When a surface Si atom (bonded to 3 Si, and to Pt of the adsorbate; 0.3 Å below the adsorbate-free surface's top heavy atom) beside reacted Pt(MeCp)Me3 (split into C8H13Pt (on Si) and CH3 (on Si)) on clean (100) surface of silicon with p(2×2) ordering of buckled dimers (coverage 0.85 per nm²) is calculated with r2SCAN on r2SCAN+rVV10 geometries (remark: other products may be lower), the Bader effective charge of silicon in the ground state is 0.39 e and the final-state partial charge on Si from Bader analysis, including the charge of the core hole is -0.77 e.

When a surface Si atom (bonded to 4 O; 1.3 Å below the surface's top heavy atom; one of 10 alike) of α-quartz SiO2(10-10) with 7.6 vicinal silanols per nm² is calculated with r2SCAN on r2SCAN+rVV10 geometries, the Bader effective charge of silicon in the ground state is 3.22 e, the final-state partial charge on Si from Bader analysis, including the charge of the core hole is 3.49 e and the difference between the highest and lowest initial-state Si 2p3/2 shifts of like atoms is 0.21 eV.

We ran r²SCAN on Al on Si's site in Si2N2O (Cmc21) (charge -1, atom: Si with 1 O at 1.58 Å and 3 N at 1.73 to 1.74 Å, 3.1 Å from the defect) and found that its ground-state partial charge on silicon from Bader analysis is 3.12 e and its Bader charge difference Δq of Si (defective minus pristine crystal) is -0.01 e.

When the H_i-P_Ge complex in zinc-blende GeSi (an ordered alloy, charge 0, atom: Si with 1 P at 2.31 Å and 3 Ge at 2.40 to 2.42 Å, 2.3 Å from the defect) is calculated with r²SCAN, the ground-state partial charge on silicon from Bader analysis is 0.67 e and the Bader charge difference Δq of Si (defective minus pristine crystal) is 0.32 e.

We ran r2SCAN on r2SCAN+rVV10 geometries on a Si atom (in C2H8NSi; bonded to 2 H and N, and to O of the surface) of reacted SiH3(NMe2) (split into C2H8NSi (on O and Zn) and H (on Ga)) on pristine am-InGaZnO4 surface (coverage 0.86 per nm²) (remark: one small patch, and a learned potential made the glass; other products may be lower) and found that its Bader effective charge of silicon in the ground state is 2.88 e, its final-state partial charge on Si from Bader analysis, including the charge of the core hole is 2.41 e and its adsorbate's uptake of Bader electrons in response to core ionisation (overstates the charge transfer) is 0.32.

When a Si atom (in C3H9Si; bonded to 3 C, and to N of the surface) of reacted SiHMe3 (split into C3H9Si (on N) and H (on Si)) on a-Si3N4 with 4.3 NH2 sites and 4.3 NH sites per nm² of surface (coverage 0.86 per nm²) is calculated with r2SCAN on r2SCAN+rVV10 geometries (remark: one small patch, and a learned potential made the glass; the surface is metastable, as it has a lower form; other products may be lower), the Bader effective charge of silicon in the ground state is 2.87 e, the final-state partial charge on Si from Bader analysis, including the charge of the core hole is 2.13 e and the adsorbate's uptake of Bader electrons in response to core ionisation (overstates the charge transfer) is 0.30.

When a Si atom (bonded to 3 H, and to 2 Ni and Si of the surface) of intact adsorbed SiH3 on bare NiSi(010), in the setting Pnma, whose b is the shortest axis (coverage 0.89 per nm²) is calculated with r2SCAN on r2SCAN+rVV10 geometries (remark: the thin slab distorts; the surface is metastable, as it has a lower form; at best metastable, as a reacted form is lower), the Bader effective charge of silicon in the ground state is 1.62 e, the final-state partial charge on Si from Bader analysis, including the charge of the core hole is 0.37 e and the adsorbate's uptake of Bader electrons in response to core ionisation (overstates the charge transfer) is 1.21.

When Si on Hf's site in HfSiO4 (I41/amd) (charge 0) is calculated with r²SCAN, the mean Bader charge on 2 Si atoms at 3.2 Å from the defect centre is 3.18 e, the Hf Bader charge (one atom, 3.3 Å from the defect center) is 2.72 e, the Si Bader charge (one atom, 3.5 Å from the defect center) is 3.18 e, the Si Bader charge (one atom, 3.6 Å from the defect center) is 3.19 e and the Hf Bader charge (one atom, 3.6 Å from the defect center) is 2.73 e.

When a Si atom (bonded to N and 3 C) of intact adsorbed SiMe3(NMe2) on adsorbate-free Co(0001) (coverage 1.19 per nm²) is calculated with r2SCAN on r2SCAN+rVV10 geometries, the Bader effective charge of silicon in the ground state is 2.85 e.

When Si on Ag's site at the top of the slip by 1/6[11-2] on (111) in Ag (Fm-3m) is calculated with r²SCAN, the Q_Bader(Si), site nearest the fault plane is 0.00 e, the dNN(Si), site closest to fault plane is 2.782 Å, the QTAIM charge of Si at a site remote from the fault is -0.01 e, the distance between Si and its closest neighboring atom, far from the fault is 2.874 Å and the relaxation volume Ω_rel in the bulk-like region distant from the fault is -2.6 Å^3.

We ran r2SCAN on r2SCAN+rVV10 geometries on a Si atom (in C3H9Si; bonded to 3 C, and to 3 Mo of the surface) of the adsorbed product of the step SiHMe3 → SiMe3* + H* on adsorbate-free Mo(110) (coverage 0.89 per nm²) (remark: the product may have lower forms) and found that its Bader effective charge of silicon in the ground state is 1.77 e, its final-state partial charge on Si from Bader analysis, including the charge of the core hole is 0.94 e and its adsorbate's uptake of Bader electrons in response to core ionisation (overstates the charge transfer) is 0.85.

We ran r2SCAN on r2SCAN+rVV10 geometries on a Si atom (in CH3Cl2Si; bonded to C and 2 Cl, and to O of the surface) of reacted SiMeCl3 (split into CH3Cl2Si (on Al and O) and Cl (on Al)) on bare α-Al2O3(0001) (coverage 0.73 per nm²) (remark: other products may be lower) and found that its Bader effective charge of silicon in the ground state is 2.91 e, its final-state partial charge on Si from Bader analysis, including the charge of the core hole is 2.35 e and its adsorbate's uptake of Bader electrons in response to core ionisation (overstates the charge transfer) is 0.28.

When a Cl_C center in 4H-silicon carbide (4H polytype, charge -1, on the C site with 4 Si at 1.88 to 1.90 Å, atom: Si with 3 C at 1.85 Å and 3 Si at 2.48 Å, 2.6 Å from the defect) is calculated with r²SCAN, the ground-state partial charge on silicon from Bader analysis is 1.87 e and the Bader charge difference Δq of Si (defective minus pristine crystal) is -0.86 e.

When a Si atom (bonded to 4 Br) of intact adsorbed SiBr4 on RuAl(110) (clean surface) (coverage 1.00 per nm²) is calculated with r2SCAN on r2SCAN+rVV10 geometries (remark: at best metastable, as a reacted form is lower), the Bader effective charge of silicon in the ground state is 2.46 e, the final-state partial charge on Si from Bader analysis, including the charge of the core hole is 1.06 e and the adsorbate's uptake of Bader electrons in response to core ionisation (overstates the charge transfer) is 1.07.

When Si substituting for Ta in amorphous Ta75Si25 (mean over sites) is calculated with r²SCAN (remark: a learned potential made the glass), the QTAIM charge of Si is -0.80 e, the Bader volume of Si is 16.6 Å^3, the magnetic moment on Si is 0.0 μB and the distance between Si and the closest atom is 2.47 Å.

We ran r2SCAN on r2SCAN+rVV10 geometries on a surface Si atom (bonded to 3 Co and 3 Si, and to O of the adsorbate; 0.1 Å below the adsorbate-free surface's top heavy atom) beside reacted EtCOOH (split into C3H5O (on Co and Si) and OH (on Si)) on bare CoSi2(111), ending in a Si-Co-Si trilayer (coverage 0.91 per nm²) (remark: other products may be lower) and found that its Bader effective charge of silicon in the ground state is 1.13 e and its final-state partial charge on Si from Bader analysis, including the charge of the core hole is 0.28 e.

We ran r2SCAN on r2SCAN+rVV10 geometries on a Si atom (bonded to 3 N, and to 2 Rh of the surface) of intact adsorbed SiH(NMe2)3 on adsorbate-free Rh(111) (coverage 1.01 per nm²) (remark: partly dissociated, with a bond stretched by over 18%; at best metastable, as a reacted form is lower) and found that its Bader effective charge of silicon in the ground state is 2.44 e, its final-state partial charge on Si from Bader analysis, including the charge of the core hole is 1.53 e and its adsorbate's uptake of Bader electrons in response to core ionisation (overstates the charge transfer) is 1.52.

We ran r2SCAN on r2SCAN+rVV10 geometries on a Si atom (bonded to N and 3 C; one of 2 alike) of intact adsorbed SiMe3(NHSiMe3) on bare cubic TaN(100), distorted (coverage 0.65 per nm²) (remark: the thin slab distorts; the surface is metastable, as it has a lower form; at best metastable, as a reacted form is lower) and found that its Bader effective charge of silicon in the ground state is 2.85 e.

We ran r2SCAN on r2SCAN+rVV10 geometries on a Si atom (bonded to 4 Cl, and to O of the surface) of intact adsorbed SiCl4 on hydroxylated MgO(111), with 13.1 bridging OH per nm² (coverage 1.09 per nm²) (remark: a bond of the surface opens) and found that its Bader effective charge of silicon in the ground state is 2.93 e, its final-state partial charge on Si from Bader analysis, including the charge of the core hole is 2.33 e and its adsorbate's uptake of Bader electrons in response to core ionisation (overstates the charge transfer) is 0.25.

We ran r²SCAN on Si_Ti at the (111) CTB with a cation twin plane in titanium nitride (TiN) (Fm-3m) and found that its Q_Bader(Si), site nearest the fault plane is 2.90 e, its dNN(Si), site closest to fault plane is 1.805 Å, its QTAIM charge of Si at a site remote from the fault is 3.06 e, its distance between Si and its closest neighboring atom, far from the fault is 1.949 Å and its relaxation volume Ω_rel in the bulk-like region distant from the fault is -3.0 Å^3.

We ran r2SCAN on r2SCAN+rVV10 geometries on a Si atom (in C3H9Si; bonded to 3 C, and to O of the surface) of the adsorbed product of the step O-H* + SiMe3(NMe2) → O-SiMe3* + HNMe2 on hydroxylated cubic bixbyite Y2O3(111) (3.1 bridging OH/nm²) (coverage 0.52 per nm²) (remark: the product may have lower forms) and found that its Bader effective charge of silicon in the ground state is 2.91 e, its final-state partial charge on Si from Bader analysis, including the charge of the core hole is 2.25 e and its adsorbate's uptake of Bader electrons in response to core ionisation (overstates the charge transfer) is 0.27.

When a Si atom (bonded to N and 3 C) of intact adsorbed trimethyl(pyrrolidino)silane on Ru(0001), with a quarter layer of O in hcp hollows (2×2) (coverage 0.99 per nm²) is calculated with r2SCAN on r2SCAN+rVV10 geometries, the Bader effective charge of silicon in the ground state is 2.86 e.